We ran hybrid DFT (HSE06) on V_Ga close to the coherent Al0.5Ga0.5N/GaN(0001) heterointerface, Al0.5Ga0.5N strained to GaN (4.2 Å into GaN from interface 2, N-polarity (000-1) face of GaN touching Al0.5Ga0.5N, 4 bonds to N) (remark: one site in one model; the defect moves or rebonds away from this site; this method missed its lab check) and found that its vertical level above valence band of GaN (charge +4 to +3) is 1.23 eV, its relaxation energy after the vertical transition (charge +4 to +3) is 1.06 eV, its vertical level above valence band of GaN (charge +3 to +4) is -0.72 eV, its relaxation energy after the vertical transition (charge +3 to +4) is 0.89 eV and its mass-weighted displacement ΔQ between the charge states (+4/+3) is 2.0 amu^½ Å.